Crystal	Symmetry	Case	Functional	Remark	Result
SnGe3	I-42d, #122	neutral missing Ge atom (VGe) (next to 2 Ge and 2 Sn), cell size N_atoms = 32	HISS	-	N(E) within ~0.4 eV of EF 0.141 states/eV per atom
Rh3Pd(110) surface	P4/mmm, #123	3.8-Å-thick slab	DFT (PBEsol)	-	N(E) within ~0.2 eV of EF 2.367 states/eV per atom
AuAg8	I4/mmm	(100) surface, 8.6 Å film	GAM	-	E_vac − EF 4.0 eV
Sr2In2Al	C2/m, #12	-	DFT (PBEsol)	-	wavenumber of the lowest-lying optical phonon at the Brillouin zone centre (negative if imaginary) 55.92 cm-1
FeCo3Ni3	P63/m, #176	-	MACE-MPA-0 (machine-learned potential)	without LO-TO splitting	ω_max(Γ) 267 cm-1
GaAl4Sb5	I-4, #82	neutral Cu interstitial (Cu_i), cell size N_atoms = 30	B3LYP	doubtful	net μ_spin per cell 0.500 μB; largest single-site spin moment (m_max) 0.085 μB
Ga2SbS4	I4/m, #87	-	SCAN	doubtful: it includes the strain energy of another functional's geometry	heat of formation -0.5 eV/atom
MgAl2O4	I41/amd	Se substituting for Mg, 1 in 4	r2SCAN meta-GGA	-	unit-cell edge length a 5.783 Å; unit-cell parameter c 8.190 Å; average bond length at the dopant site (4 nearest neighbors) 2.151 Å; relative change in volume per atom 3.939 %